DFT results

HfTa2VO8 (C222) was studied in r2SCAN, where its lattice constant a equals 5.591 Å, its lattice constant b equals 10.02 Å, its lattice constant c equals 5.597 Å, its density equals 7.621 g/cm³, its mean distance to the nearest neighbour equals 1.999 Å and its shortest distance from O to its first shell of neighbours equals 1.973 Å.

Zr3W3C5 (Cm) (-2% biaxial strain in the (001) plane) was studied in r2SCAN, where its lattice constant a equals 5.415 Å, its lattice constant b equals 9.363 Å, its lattice constant c equals 5.609 Å, its density equals 10.93 g/cm³, its mean distance to the nearest neighbour equals 2.118 Å and its shortest distance from C to its first shell of neighbours equals 2.043 Å.

Within r2SCAN, CoFeBi2O8 (Cmmm) (+0.75% biaxial strain in the (100) plane) is found to have a lattice constant a of 6.485 Å, a lattice constant b of 6.580 Å, a lattice constant c of 6.618 Å, a density of 7.769 g/cm³, a mean distance to the nearest neighbour of 1.931 Å and a shortest distance from Bi to its first shell of neighbours of 2.130 Å.

Within PBEsol, Mn2S3 (R-3c) (at 3 GPa) is found to have a lattice constant a of 5.640 Å, a lattice constant c of 15.31 Å, a density of 4.866 g/cm³, a mean distance to the nearest neighbour of 2.246 Å, a shortest distance from S to its first shell of neighbours of 2.246 Å and a longest distance from S to its first shell of neighbours of 2.287 Å.

C18H12N2O2 (C2) (at 6 GPa) was studied in r2SCAN+D3(BJ), where its lattice constant a equals 13.93 Å, its lattice constant c equals 4.873 Å, its density equals 1.804 g/cm³, its mean distance to the nearest neighbour equals 1.157 Å, its shortest distance from C to its first shell of neighbours equals 1.072 Å and its longest distance from C to its first shell of neighbours equals 1.445 Å.

Within PBEsol, AgAuIn2Te8 (P-1) is found to have a lattice constant a of 6.763 Å, a lattice constant b of 6.842 Å, a lattice constant c of 8.505 Å, a density of 7.742 g/cm³ and a mean distance to the nearest neighbour of 2.812 Å.

Within r2SCAN+D3(BJ), C3F6 (P-1) is found to have a lattice constant a of 5.906 Å, a lattice constant b of 6.175 Å, a lattice constant c of 6.427 Å, a density of 2.244 g/cm³, a mean distance to the nearest neighbour of 1.328 Å and a shortest distance from F to its first shell of neighbours of 1.304 Å.

Ti3Mo4 (I4/mmm) (at 2.5 GPa) was studied in r2SCAN, where its lattice constant a equals 3.129 Å, its lattice constant c equals 22.52 Å, its density equals 7.941 g/cm³, its mean distance to the nearest neighbour equals 2.693 Å, its shortest distance from Mo to its first shell of neighbours equals 2.667 Å and its longest distance from Mo to its first shell of neighbours equals 3.297 Å.